When Sn5Mg in P-62m, #189 (uniaxial strain ∥ [0001]: +2.25%, transverse dimensions constant) is calculated with r2SCAN, the density of states within about 0.2 eV of the Fermi level is 0.486 states/eV per atom and the uniaxial stress, positive in tension is 1.721 GPa.

We ran PBEsol on PTaO4 in Amm2, #38 (remark: doubtful) and found that its static dielectric constant is 31.